Q: What does an optimally tuned hybrid (PBE-based) give for ZnBa2Si2O7 (space group No. 15)?
A: The tuned share of exact exchange at short range is 32.5 % and the spread of the Wannier function that it's tuned on is 1.19 Å².